Computed values

At the r2SCAN+rVV10 on rescaled rev-vdW-DF2 geometries level, substitutional In at a site 2.1 Å below the Ru(0001) surface (remark: the same calculation in rev-vdW-DF2 missed its lab check on pure metals) shows an E_subst for In replacing Ru, with μ(In) = E(InH3, gas) − (3/2)E(H2, gas) and μ(Ru) = E(solid Ru) per atom of -1.05 eV and an E_segr from a like site at 4.2 Å depth to this site (negative if exothermic) of 0.06 eV.

According to B2GP-PLYP-D3(BJ)//ωB97X-D3(BJ), the gas-phase DEA reaction Al(O)H + e⁻ → AlH⁻ + O (remark: not checked against measurements) has a thermochemical threshold at 0 K of 5.15 eV.

At the harmonic transition-state theory on RPBE//rev-vdW-DF2 level, the reaction SiO* → O* + Si* on Si-terminated tetragonal MoSi2(112) shows a log10 of the reverse rate constant in s⁻¹ at 300 °C, per site at unit coverages of 6.0 and a base-10 logarithm of the reactive sticking coefficient at 300 °C of 0.0.

At the r2SCAN on HSE06 geometries level, Ga_Si in β-silicon nitride (space group P6_3/m) (charge 0, spin 1/2, about Cs symmetry, nucleus: N with 2 Si at 1.77 Å and 1 Ga at 1.95 Å, with the most spin) shows a ¹⁴N quadrupole coupling constant e²qQ/h of 3.07 MHz and a spin density integrated over the atom's Voronoi cell of 0.628 electrons.

According to r2SCAN+rVV10, a 6-atom Ag cluster on TiN(111) terminated by a complete NH layer at the positions of the next N layer (lowest-energy structure found, unreacted with the surface) (remark: this method missed its lab check; a larger cell may hold a lower, longer shape; an idealized termination) has an island binding energy per atom with respect to well-separated adatoms (> 0 if bound) of 1.19 eV, an energy cost of splitting off one atom as an isolated adatom of 1.82 eV, an E_form per atom (vs. bulk metal) of 1.31 eV, a cluster binding energy per atom with respect to atoms in vacuum (> 0 if bound) of 1.87 eV, a binding energy relative to separate adsorbed clusters of 4 and 2 atoms (positive if bound) of 1.81 eV and a binding energy relative to separate adsorbed clusters of 3 and 3 atoms (positive if bound) of 1.93 eV.

At the rev-vdW-DF2 level, SiI2N(CH3)2/C49-TiSi2(021) (Si-terminated, a < c < b) (remark: this method missed its lab check; some starts fell apart, so it may be short-lived) shows a formation energy against CH4(g), NH3(g), SiH4(g), HI(g) and H2(g) of -1.54 eV.

At the harmonic transition-state theory on r2SCAN+rVV10//rev-vdW-DF2 level, the reaction Al(C2H5)3* + Ti(N(CH3)2)2Cl2* → Al(C2H5)3Cl* + Ti(N(CH3)2)2Cl* on Al-terminated Al3Ti(110) (remark: the same calculation in rev-vdW-DF2 missed its lab check on barriers; the program warned about an electronic state; close to its periodic image, so may depend on the cell's size; a lower path, on which other bonds change too, may exist; a reactant or product has no intact minimum) shows a log10 of the reverse rate constant in s⁻¹ at 300 °C, per site at unit coverages of 1.9.

At the r2SCAN+rVV10 level, the etch step (*O)2SiF2 + HF(g) + NH3(g) → (*O)SiF3 + *OH + NH3(g) (HF breaking the Si-O back bond, with NH3 as the proton's relay) on SiO2 (amorphous, F coverage 4.1 nm⁻²) (Si center, neighbors before reaction F (1.56 Å), F (1.58 Å), O (1.60 Å) and O (1.61 Å), scission of the 1.61 Å bond, 1.45 nm² cell) (remark: one patch of a glass that a learned potential made; one site of one small amorphous model; the surface is metastable, as it has a lower form) shows a ZPE correction to the reaction energy (separated reactants → separated products) of 0.08 eV.

At the r2SCAN-D4//ωB97X-D3(BJ) level, the gas-phase dissociation SnCl(OMe) → SnCl + OCH3 (remark: not checked against measurements) shows an energy required to break the bond at T = 0 K of 3.30 eV.

According to r2SCAN+rVV10, a free-standing (101) film of 8 cation layers cut from polar orthorhombic (Pca21) ZrO2 (polar axis c, at +1.5% biaxial strain, with 1 × (OH⁻ added on the positive face and H⁺ added on the negative face) per 38 Å² cell) (remark: not checked against measurements) has an expansion (+) or contraction (−) of the 7–8 cation layer spacing relative to bulk (numbering starts at the face the polarization points toward) of -11.6 %.

At the ωB97M-V/C-PCM//B3LYP-D4 level, H3PO4-mediated Si–O cleavage in the SiF3-OAs(OH)2 model of arsenic-doped oxide in aqueous solution (with 3 extra explicit water molecules and 1 M etchant, via an associative route) (remark: this method missed its lab check; the change with temperature is unreliable) shows a log10 k (Eyring, per bond, k in s⁻¹, 80 °C, 1 M etchant) of 3.3 and a log10 k (Eyring, per bond, k in s⁻¹, 160 °C, 1 M etchant) of 2.9.

According to r2SCAN-D4//ωB97X-D3(BJ), the dissociative attachment process e + CFClI → Cl⁻ + CFI in the gas phase (remark: not checked against measurements) has a thermochemical threshold at 0 K of -0.65 eV.

According to PBEsol on HSE06 geometries, Fe_Ga in wurtzite gallium(III) nitride (charge -1, spin 2, about Cs symmetry, nucleus: Ga with 4 N at 1.91 to 1.96 Å, 3.17 Å from the atom with the most spin, mean of 2 alike) (remark: not a gapped ground state in this method; the isotropic part lacks core polarization) has an A_iso(⁶⁹Ga) of 10.5 MHz and a dipolar hyperfine coupling T(⁶⁹Ga) (A∥ = A_iso + 2T) of 0.67 MHz.

At the HSE06 ΔSCF on r2SCAN geometries level, an O atom (of a hydroxyl; neighbours Ga at 1.92 Å (which has 4 O), In at 2.22 Å (6 O); H at 0.975 Å; 0.97 Å from the defect) at interstitial H (charge -1; as a hydroxyl; nearest metals Ga at 2.4 Å, Zn at 2.7 Å, In at 2.7 Å, Ga at 2.9 Å and Ga at 3.0 Å) in amorphous InGaZnO4 (remark: a learned potential made the glass; metals trap two of the electrons, and in HSE06 such forms are almost never as stable as charge +1; includes a lasting rearrangement of the glass; without the cell's charged background, about 0.2 eV higher per unit of positive charge) shows an O 1s core-level binding energy shift relative to the O average in the defect-free film of 1.54 eV.

At the DFT-r2SCAN level, wurtzite Al0.75Sc0.25N with Zn on 12.5% of the cation sites and compensating vacancies on 4.17% of the N sites (zero pressure, one Al30Sc12Zn6N46 SQS) shows a κ⊥ (static, perpendicular to c, fixed strain) of 9.62 and an ε∥(0) for E ∥ c at fixed strain of 13.58.

According to ωB97M-V//ωB97X-D3(BJ), the gas-phase dissociation MoO2(NMe2)2⁺ → MoO(NMe2)2 + O⁺ (remark: not checked against measurements) has a reaction energy for dissociation at 0 K of 12.30 eV.

At the CCSD(T) with measured sublimation enthalpies and rev-vdW-DF2's formation energy of the solid level, the reaction Al(CH3)3(g) + RuO4(g) → RuAl(s) + 3/2 C2H6(g) + 2 O2(g) shows a ΔHr at 298 K of 0.19 eV.

At the RPBE level, a pseudomorphic Pt film on Hf(0001) (remark: the same calculation in r2SCAN+rVV10 missed its lab check on wetting; the slab's magnetism may be an artefact) shows a wetting energy per atom for monolayer 1 (relative to unstrained bulk metal, negative if wetting is favorable) of -1.42 eV, a ΔEf (ML 2) per atom vs. unstrained bulk metal of 0.90 eV, a ΔEf (ML 3) per atom vs. unstrained bulk metal of 0.44 eV, a change in surface free energy from the first ML at 0 K, with the metal chemical potential set to the bulk metal of -2.52 J/m^2, a binding energy per atom of the first monolayer relative to free atoms (positive = bound) of 6.25 eV and an E_buried − E_overlayer per film atom, for the first monolayer under the top substrate layer of 0.30 eV.

At the r2SCAN-D4//PBE0-D3(BJ) level, the gas-phase reaction Cd(OtBu)2 → Cd(OH)(OtBu) + Me2C=CH2 (remark: not checked against measurements) shows a ΔH‡_298K for a single step of 225.1 kJ mol⁻¹.

According to DFT-HSE06, Re_Si in zincblende Si0.5Ge0.5 (ordered alloy, total magnetic moment 1 μB for q = 0 and 0 μB for q = -1) (remark: such energies were too low in their lab check) has a vertical optical emission energy, conduction band to defect, charge 0 before capture of 0.60 eV, a vertical photoionization energy for electron emission from charge state -1 of 0.69 eV, an Eem^vert (h⁺ capture, initial q = -1) of 0.40 eV and a vertical optical ionization energy, hole to the valence band, initial charge state 0 of 0.49 eV.

At the r2SCAN+rVV10 level, the reaction MoO2Cl2 → MoO2Cl* + Cl* at a full inhibitor layer of butanal (bound by butanal → C4H7O* + ½ H2; 4.0 per nm²), less one molecule per cell, on clean (110) surface of tungsten (1.48 nm² of surface per supercell) (remark: an unconfirmed saddle) shows a d(Mo–Cl) of the reacting pair at the TS of 2.74 Å, a d(Mo–W) of the reacting pair at the TS of 2.52 Å and a d(Cl–W) of the reacting pair at the TS of 2.60 Å.

At the r2SCAN+rVV10 level, P42/nmc tetragonal ZrO2 containing 9.38% titanium on the metal sites (zero pressure, one Zr29Ti3O64 SQS) shows a Bader charge of Ti (average) of 2.33 e, a Bader charge of Zr (average) of 2.70 e and a Bader charge of O (average) of -1.33 e.

According to r2SCAN-D4//ωB97X-D3(BJ), the gas-phase conversion of MoI4 to Mo(SiH3)I3 via silylation by SiH4 with release of HI (remark: not checked against measurements) has an enthalpy of reaction at 298 K of 108.7 kJ mol⁻¹.

According to DFT-PBEsol, interstitial B in MgO (space group Fm-3m) (charge +3) has an interatomic separation r(B-O) for the 4 O atoms closest to B of 1.50 Å, a force constant k of the B–O stretch (4 nearest O atoms) of 7.9 eV/Å², an interatomic separation r(B-Mg) for the 4 Mg atoms closest to B of 2.17 Å and a force constant k of the B–Mg stretch (4 nearest Mg atoms) of 8.3 eV/Å².

At the rev-vdW-DF2 level, the reaction MoH2(EtCp)2* + O* → MoH2(EtCp)* + cyclo[C(CH2CH3)(O)CHCHCHCH]* on Mo(110) (remark: this method puts whole depositions too far uphill) shows a ΔrE for separately adsorbed species of 1.18 eV.

According to PBE0-D3(BJ)//ωB97X-D3(BJ), the gas-phase dissociative ionization e⁻ + COBr2 → CBr2⁺ + O + 2 e⁻ (remark: not checked against measurements) has a thermochemical threshold at 0 K of 15.95 eV.

At the B2GP-PLYP-D3(BJ)//ωB97X-D3(BJ) level, the gas-phase dissociative ionization e⁻ + Zr(OtBu)3 → Zr(OtBu)2 + OtBu⁺ (rearranged) + 2 e⁻ (remark: not checked against measurements) shows a thermochemical threshold at 0 K of 11.26 eV.

At the r2SCAN+rVV10//PBE0-D3(BJ) level, the gas-phase reaction RhCl3 → RhCl2 + Cl (remark: not checked against measurements; a ground state's spin is unsure) shows a reaction enthalpy at 298 K of 235.6 kJ mol⁻¹.

At the DFT-r2SCAN level, a Ga atom (bonded to 6 O; 3.80 Å from the defect) at an O vacancy holding one H (charge +1; as H on metal; the missing O was bonded to 1 In, 2 Ga and 1 Zn; nearest metals Ga at 1.8 Å, In at 2.0 Å, Ga at 2.5 Å, Zn at 2.6 Å and Ga at 3.7 Å) in amorphous In-Ga-Zn oxide (In:Ga:Zn = 1:2:1) (remark: such values missed their lab check; a learned potential made the glass) shows a NQCC C_Q for Ga-71 of 17.0 MHz and a quadrupolar asymmetry parameter ηQ of 0.27.

According to ωB97X-D3(BJ), an intermediate species in the vapor-phase ligand exchange of HfCl4 with SiH2Cl2 producing HfHCl3 and SiHCl3 (S = 0, new bonds formed and old bonds not yet broken) has a d(Si–Cl) for the bond formed by the reaction of 2.12 Å and a MBO(Si–Cl) for the bond formed during the reaction of 0.97.

At the r2SCAN+rVV10 level, free-standing wz-AlN(0001) (bulk space group P6_3mc, thickness of 6 cation layers) (2×2 slab, positive and negative faces covered with OH⁻ and H⁺, respectively, at 4 per 33 Å² each) (remark: not checked against measurements) shows an expansion (+) or contraction (−) of the 1–2 cation layer spacing relative to bulk (numbering starts at the face the polarization points toward) of 17.1 %, an expansion (+) or contraction (−) of the 2–3 cation layer spacing relative to bulk (numbering starts at the face the polarization points toward) of 0.9 %, an expansion (+) or contraction (−) of the 3–4 cation layer spacing relative to bulk (numbering starts at the face the polarization points toward) of 1.4 %, an expansion (+) or contraction (−) of the 4–5 cation layer spacing relative to bulk (numbering starts at the face the polarization points toward) of 1.3 % and an expansion (+) or contraction (−) of the 5–6 cation layer spacing relative to bulk (numbering starts at the face the polarization points toward) of 1.6 %.

At the r2SCAN+rVV10 level, single V atom on freestanding monolayer h-BN with one B vacancy (remark: this method missed its lab check) shows an Eb at the lowest-energy site, relative to the free atom (positive = bound) of 10.45 eV, a saddle-point energy for passing through, measured from the free-atom limit of -9.23 eV, a relative energy of the deepest site (zero: V atom in its bulk) of -5.54 eV, a formation energy of the pass-through transition state, referenced to bulk V of -4.32 eV, a lowest-energy-site energy with respect to an adatom on the pristine monolayer of -9.79 eV and an energy of the penetration transition state referenced to the adatom on the pristine sheet of -8.56 eV.